{"compound": "intermetallic VNi", "space_group": "P21/m", "system": "+0.8% strain applied along the [010] axis", "method": "DFT (r2SCAN)", "density of states within about 0.2 eV of the Fermi level [states/eV per atom]": 1.173, "mean Fermi velocity [10⁵ m/s]": 2.565, "energy relative to the unstrained cell [meV/atom]": 0.754, "uniaxial stress, positive in tension [GPa]": 2.505}